We ran AM05 on the (11-20) surface of La2RhSe (R-3m) (4.1 Å film) and found that its density of states within about 0.2 eV of the Fermi level is 0.654 states/eV per atom. We ran hybrid DFT (HSE06) on the (110) surface of Ni-In-Al compound Ni$_3$InAl$_2$ (P4/mmm, No. 123) (8.3 Å thick layer) and found that its density of states within about 0.2 eV of the Fermi level is 0.328 states/eV per atom. We ran BEEF-vdW on the (001) surface of Pd-Au-Al compound PdAu$_3$Al (C2/m, No. 12) (18.4 Å thick layer) and found that its density of states within about 0.2 eV of the Fermi level is 0.343 states/eV per atom. When the (101) surface of NbPd2Al3 (P4/mmm) (5.6 Å film) is calculated with r²SCAN+SOC (remark: doubtful), the density of states within about 0.2 eV of the Fermi level is 0.550 states/eV per atom.